According to r2SCAN, tungsten ruthenium phosphide (W3RuP4) (space group #6) has a net moment of 0.00 μB/atom.
According to r2SCAN, strontium calcium aluminum silicide (SrCa3Al3Si5) (space group #187) has a net moment of 0.00 μB/atom.
According to r2SCAN, BaSiI (space group #25) has a net moment of 0.00 μB/atom.
According to r2SCAN, barium rhenium osmium silicide (BaReOs3Si4) (space group #6) has a net moment of 0.00 μB/atom.